Simulation summary

Compound & Space group & Theory & Result \\
\hline
Co$_{3}$ReCu$_{2}$Si$_{3}$ & Amm2, No. 38 & r2SCAN meta-GGA & density 9.290 g cm⁻³; average nearest-neighbor distance 2.348 Å; unit-cell parameter a 2.678 Å; cell length b 11.53 Å; lattice constant c 6.650 Å; average distance d$_{avg}$ from Re to the 15 nearest atoms 2.743 Å \\
CoFeBa$_{6}$C$_{8}$ & P$\bar{1}$, No. 2 & DFT (PBEsol) & density 5.376 g cm⁻³; average nearest-neighbor distance 1.958 Å; unit-cell parameter a 6.225 Å; cell length b 6.231 Å; lattice constant c 8.721 Å; average distance d$_{avg}$ from Co to the 2 nearest atoms 1.816 Å \\
AuCu5AgIn2 & Cm & r2SCAN meta-GGA & density 10.54 g cm⁻³; average nearest-neighbor distance 2.655 Å; unit-cell parameter a 8.410 Å; cell length b 3.995 Å; lattice constant c 8.246 Å; angle β between the conventional lattice vectors a and c 104.2 ° \\
Be2SnSiSbAs3 & P1 & r2SCAN meta-GGA & density 4.831 g cm⁻³; average nearest-neighbor distance 2.344 Å; unit-cell parameter a 5.597 Å; cell length b 5.604 Å; lattice constant c 6.852 Å; average distance d$_{avg}$ from As to the 4 nearest atoms 2.397 Å \\